acetic acid adsorbed on Ir(111), with a quarter layer of O in fcc hollows (2×2), adsorbed without dissociation, 0.98/nm² by r2SCAN+rVV10 (remark: not checked against measurements; at best metastable, as a reacted form is lower in r2SCAN+rVV10) -> adsorption energy E_ads (negative = exothermic) -1.22 eV
NH3 adsorption complex on clean Cu(100), adsorbed without dissociation, 0.99/nm² by RPBE (remark: the same calculation in r2SCAN+rVV10 missed its lab check) -> adsorption energy E_ads (negative = exothermic) -0.36 eV
GaEt3 adsorbed on amorphous SiO2 with 4.1 Si-CH3 per nm², adsorbed without dissociation, 0.69/nm² by HSE06-D3//r2SCAN+rVV10 (remark: not checked against measurements; one small patch, and a learned potential made the glass) -> adsorption energy E_ads (negative = exothermic) -0.81 eV
1,2,4-triazole adsorbed on hydroxylated anatase TiO2(001), with 4.7 terminal OH per nm², adsorbed without dissociation, 0.78/nm² by r2SCAN+rVV10 (remark: not checked against measurements; the real surface's reconstruction is left out) -> adsorption energy E_ads (negative = exothermic) -1.13 eV
ClF3 on Si(100)-(2×1) with each dimer atom capped by a single Cl, adsorbed without dissociation, 0.85/nm² by r2SCAN+rVV10 (remark: not checked against measurements; at best metastable, as a reacted form is lower in r2SCAN+rVV10) -> adsorption energy E_ads (negative = exothermic) -0.24 eV
XeF2 on amorphous Si3N4 (4.3 NH2 and 4.3 NH per nm²), adsorbed without dissociation, 0.86/nm² by r2SCAN+rVV10 (remark: not checked against measurements; one small patch, and a learned potential made the glass; the surface is metastable, as it has a lower form; at best metastable, as a reacted form is lower in r2SCAN+rVV10) -> adsorption energy E_ads (negative = exothermic) -0.50 eV
SiMe3(NMe2) adsorbed on Si0.5Ge0.5(100)-(2×1), with one H on each dimer atom, coverage 0.82 per nm², intact by HSE06-D3//r2SCAN+rVV10 (remark: not checked against measurements; one random arrangement of the alloy) -> adsorption energy E_ads (negative = exothermic) -0.59 eV
2,2,6,6-tetramethyl-3,5-heptanedione (enol) adsorbed on amorphous Al2O3 with 7.2 OH per nm², adsorbed without dissociation, 0.45/nm² by r2SCAN+rVV10 (remark: not checked against measurements; one small patch, and a learned potential made the glass; the surface is metastable, as it has a lower form) -> adsorption energy E_ads (negative = exothermic) -1.48 eV
Al(N(CH3)2)2F surface species on the (Al,Ir)-terminated IrAl(110) facet by rev-vdW-DF2 (remark: this method missed its lab check) -> E_ads (negative if bound) -2.98 eV, ΔEf (vs. Al(s), CH4(g), NH3(g), HF(g), H2(g)) -1.01 eV
H2S adsorbed on Ge(100)-(2×1) with one OH and one H per dimer, all OH on the same side of the row, adsorbed without dissociation, 0.78/nm² by HSE06-D3//r2SCAN+rVV10 (remark: not checked against measurements) -> adsorption energy E_ads (negative = exothermic) -0.50 eV
CH3C(CH2)OH adsorbed on Co(0001) by r2SCAN+rVV10//rev-vdW-DF2 (remark: the same calculation in rev-vdW-DF2 missed its lab check) -> E_ads (negative if bound) -1.31 eV, energy of formation from CH4(g), H2O(g) and H2(g) 2.41 eV
amorphous HfO2 with 6.7 F per nm², with adsorbed HCl, adsorbed without dissociation, 0.84/nm² by r2SCAN+rVV10 (remark: not checked against measurements; one small patch, and a learned potential made the glass; the surface is metastable, as it has a lower form; at best metastable, as a reacted form is lower in r2SCAN+rVV10) -> adsorption energy E_ads (negative = exothermic) -0.64 eV
SiCl3CH3/W(110) by optB88-vdW//rev-vdW-DF2 (remark: the same calculation in rev-vdW-DF2 missed its lab check) -> E_ads (negative if bound) -0.69 eV, formation energy ΔEf with respect to gaseous CH4, SiH4, HCl and H2 -3.15 eV
SiH4 adsorbed on bare tetragonal SrTiO3(001) with TiO2 termination, adsorbed without dissociation, 0.83/nm² by r2SCAN+rVV10 (remark: not checked against measurements; the real surface's reconstruction is left out) -> adsorption energy E_ads (negative = exothermic) -1.39 eV
H2O/Mo(110) by RPBE//rev-vdW-DF2 (remark: the same calculation in rev-vdW-DF2 missed its lab check) -> E_ads (negative if bound) -0.29 eV
HF/graphene (freestanding), adsorbed without dissociation, 0.77/nm² by r2SCAN+rVV10 (remark: not checked against measurements) -> adsorption energy E_ads (negative = exothermic) -0.15 eV